First-principles data

| Crystal | System | Theory | Remark | Result |
|---|---|---|---|---|
| hydroxylated (101) surface of α-cristobalite SiO2 with 4.9 single silanol groups nm⁻² | etch step (*O)3Si(OH) + HF(g) → (*O)3SiF + H2O(g) (HF replacing OH, with a neighbouring group of the surface as the proton's relay), simulation cell with a 1.63 nm² cross-section parallel to the surface | transition-state theory on HSE06-D3(BJ)//r²SCAN+rVV10 | r2SCAN+rVV10 missed its lab check on barriers | log10(rate/s⁻¹) per free site, from the gas at 1 Torr and 250 °C -11.4; log10(rate/s⁻¹) per free site, from the gas at 1 Torr and 600 °C -6.3; log10 of the kinetic constant in s⁻¹ for the adsorbed molecule passing over the barrier at 25 °C -21.0; log10 of the kinetic constant in s⁻¹ for the adsorbed molecule passing over the barrier at 250 °C -7.0; log10 of the kinetic constant in s⁻¹ for the adsorbed molecule passing over the barrier at 600 °C 0.4 |
| H/Ge(001)-(2×1) | reaction SiH4(g) + H* → SiH3* + H2(g) (exchange with a surface group; the molecule's Si atom gives one of its own H atoms to the leaving group, and takes the surface's) at a surface Ge atom, cell cross-section 2.56 nm² parallel to the surface | transition-state theory on RPBE//r²SCAN+rVV10 | not checked against measurements | log10(rate/s⁻¹) per free site from the gas at 1 Torr, 300 °C -15.5; log10(rate/s⁻¹) per free site from the gas at 1 Torr, 400 °C -12.3; log10(rate/s⁻¹) per free site from the gas at 1 Torr, 500 °C -10.0 |
| hydrogen-terminated Si(001)-2×1 surface with SB steps in the rebonded configuration | reaction Si2H6(g) + H* → SiH3* + SiH4(g) (exchange with a surface group; the molecule's Si atom gives one of its own H atoms to the leaving group, and takes the surface's) at a surface Si atom that is rebonded to a step, cell cross-section 4.73 nm² parallel to the surface | transition-state theory on rev-vdW-DF2//r²SCAN+rVV10 | not checked against measurements | log10(rate/s⁻¹) per free site from the gas at 1 Torr, 400 °C -7.9; log10(rate/s⁻¹) per free site from the gas at 1 Torr, 600 °C -5.4; log10(rate/s⁻¹) per free site from the gas at 1 Torr, 800 °C -3.8; log10(rate/s⁻¹) per free site from the gas at 1 Torr, 1000 °C -2.7; log10[k(400 °C)/s⁻¹], starting from the adsorbed state 0.0; log10[k(600 °C)/s⁻¹], starting from the adsorbed state 2.9 |
| fluorinated β-Ga2O3 (010) surface with an F coverage of 11.6 nm⁻² | ligand transfer F* + SiHCl(CH3)2 → Cl* + SiHF(CH3)2, which hands Cl to a top Ga atom (originally bonded to 3 F and 2 O), simulation cell with a 1.37 nm² cross-section parallel to the surface | transition-state theory on ωB97M-V//r²SCAN+rVV10 | r2SCAN+rVV10 missed its lab check on barriers; the surface is metastable, as it has a lower form | log10(rate/s⁻¹) per free site, from the gas at 1 Torr and 250 °C 3.9; log10(rate/s⁻¹) per free site, from the gas at 1 Torr and 350 °C 3.2; log10 of the kinetic constant in s⁻¹ for the adsorbed molecule passing over the barrier at 150 °C 5.3; log10 of the kinetic constant in s⁻¹ for the adsorbed molecule passing over the barrier at 250 °C 6.5; log10 of the kinetic constant in s⁻¹ for the adsorbed molecule passing over the barrier at 350 °C 7.3 |
| β-Si3N4(0001) with 6.0 NH2 and 6.0 NH per nm² | etch step (*N)SnF3 + H2O(g) → *NH + SnF3(OH)(g) (H2O breaking the last Sn-N back bond; once the site has reacted with 2 HF; Sn in place of the reacting Si atom; the site also has a dative bond to *NH; the site also has a dative bond to *NH2), 1.50 nm² cell | transition-state theory on HSE06-D3(BJ)//r²SCAN+rVV10 | r2SCAN+rVV10 missed its lab check on barriers; the products lie above the transition state | log10(r/s⁻¹) for barrier crossing per vacant site from the gas at 1 Torr and 25 °C -14.4; log10(r/s⁻¹) for barrier crossing per vacant site from the gas at 1 Torr and 250 °C -7.4; log10(r/s⁻¹) for barrier crossing per vacant site from the gas at 1 Torr and 600 °C -3.5; log base 10 of the per-second reaction rate constant of the adsorbed species at 25 °C -12.1; log base 10 of the per-second reaction rate constant of the adsorbed species at 250 °C -1.7; log base 10 of the per-second reaction rate constant of the adsorbed species at 600 °C 3.8 |
| Si0.5Ge0.5(100), with OH on each dimer's Si and H on its Ge, on alternate sides of the row | etch step (*Ge)(*GeH)(*Si)Si(OH) + H2O(g) → (*Ge)(*GeH)Si(OH)2 + *SiH (H2O breaking the Si-Si back bond), at the Si that starts bonded to O at 1.66, Si at 2.36, Ge at 2.40 and Ge at 2.47 Å, whose 2.36 Å bond breaks, 1.22 nm² cell | transition-state theory on r²SCAN+rVV10 | this method missed its lab check on barriers; one random arrangement of the alloy | log10(r/s⁻¹) for barrier crossing per vacant site from the gas at 1 Torr and 25 °C -15.6; log10(r/s⁻¹) for barrier crossing per vacant site from the gas at 1 Torr and 250 °C -8.2; log10(r/s⁻¹) for barrier crossing per vacant site from the gas at 1 Torr and 600 °C -4.2; log base 10 of the per-second reaction rate constant of the adsorbed species at 25 °C -15.3; log base 10 of the per-second reaction rate constant of the adsorbed species at 250 °C -3.5; log base 10 of the per-second reaction rate constant of the adsorbed species at 600 °C 2.7 |
| clean Si0.75Ge0.25(001) 2x1 | reaction SiH3CH3(g) → SiH2CH3* + H* (dissociative adsorption) at the two atoms of one dimer (bare Si and bare Si), cell cross-section 2.41 nm² parallel to the surface | transition-state theory on r²SCAN+rVV10 | this method missed its lab check on barriers; one random arrangement of the alloy | log10(rate/s⁻¹) per free site from the gas at 1 Torr, 400 °C 3.5; log10(rate/s⁻¹) per free site from the gas at 1 Torr, 600 °C 3.2; log10(rate/s⁻¹) per free site from the gas at 1 Torr, 800 °C 3.0; log10(rate/s⁻¹) per free site from the gas at 1 Torr, 1000 °C 2.9; log10[k(400 °C)/s⁻¹], starting from the adsorbed state 9.4; log10[k(600 °C)/s⁻¹], starting from the adsorbed state 10.0 |
| clean GaAs(001)-c(4×4)α | reaction Zn(CH3)2(g) → ZnCH3* + CH3* (dissociative adsorption; ZnCH3 goes to the Ga atom and CH3 to the As atom) at the two atoms of one dimer (bare Ga and bare As), the dimer is the middle one of its block, 1.28 nm² cell | transition-state theory on r²SCAN+rVV10 | this method missed its lab check on barriers; a barrierless path may exist; a lower path may exist | log10(rate/s⁻¹) per free site from the gas at 1 Torr, 400 °C 0.6; log10(rate/s⁻¹) per free site from the gas at 1 Torr, 550 °C 0.9; log10(rate/s⁻¹) per free site from the gas at 1 Torr, 700 °C 1.1; log10[k(400 °C)/s⁻¹], starting from the adsorbed state 7.9; log10[k(550 °C)/s⁻¹], starting from the adsorbed state 8.7; log10[k(700 °C)/s⁻¹], starting from the adsorbed state 9.2 |
| Si(001)-(2×1) with spectator H adatoms and a single C atom in the closest equivalent top-layer site without a direct bond to the reaction site | reaction Ge2H6(g) → GeH3* + GeH3* (dissociative adsorption) at the two atoms of one dimer (bare Si and bare Si), cell cross-section 2.36 nm² parallel to the surface | transition-state theory on HSE06-D3(BJ)//r²SCAN+rVV10 | r2SCAN+rVV10 missed its lab check on barriers; a lower path may exist | log10(rate/s⁻¹) per free site from the gas at 1 Torr, 400 °C 2.0; log10(rate/s⁻¹) per free site from the gas at 1 Torr, 600 °C 2.0; log10(rate/s⁻¹) per free site from the gas at 1 Torr, 800 °C 2.1; log10(rate/s⁻¹) per free site from the gas at 1 Torr, 1000 °C 2.1; log10[k(400 °C)/s⁻¹], starting from the adsorbed state 8.9; log10[k(600 °C)/s⁻¹], starting from the adsorbed state 9.8 |
| H-passivated GaN(0001) (2×2) surface with N adatoms | reaction Ga(CH3)3(g) + H* → Ga(CH3)2* + CH4(g) (exchange with a surface group; the molecule's C atom bonds to the surface group's H atom, and the rest of the molecule stays on the surface) at a surface N adatom, cell cross-section 1.05 nm² parallel to the surface | transition-state theory on r²SCAN+rVV10 | not checked against measurements; a lower path may exist | log10(rate/s⁻¹) per free site from the gas at 1 Torr, 700 °C -2.0; log10(rate/s⁻¹) per free site from the gas at 1 Torr, 900 °C -1.4; log10(rate/s⁻¹) per free site from the gas at 1 Torr, 1100 °C -1.0 |
| otherwise H-terminated Si(001)-(2×1) | reaction SiHCl3(g) → SiHCl2* + Cl* (dissociative adsorption; SiHCl2 goes to the As atom and Cl to the Si atom) at the two atoms of one dimer (bare Si and bare As), cell cross-section 2.36 nm² parallel to the surface | transition-state theory on RPBE//r²SCAN+rVV10 | r2SCAN+rVV10 missed its lab check on barriers | log10(rate/s⁻¹) per free site from the gas at 1 Torr, 400 °C -9.7; log10(rate/s⁻¹) per free site from the gas at 1 Torr, 600 °C -7.1; log10(rate/s⁻¹) per free site from the gas at 1 Torr, 800 °C -5.4; log10(rate/s⁻¹) per free site from the gas at 1 Torr, 1000 °C -4.3 |
| otherwise H-covered diamond(001)-2×1 | reaction H(g) + CH3* → CH2* + H2(g) (abstraction by a radical) at a surface C atom, a neighbouring C bears H, 1.01 nm² cell | transition-state theory on HSE06-D3(BJ)//r²SCAN+rVV10 | r2SCAN+rVV10 missed its lab check on barriers | log10(rate/s⁻¹) per free site from the gas at 1 Torr, 700 °C 3.9; log10(rate/s⁻¹) per free site from the gas at 1 Torr, 900 °C 4.2; log10(rate/s⁻¹) per free site from the gas at 1 Torr, 1100 °C 4.3 |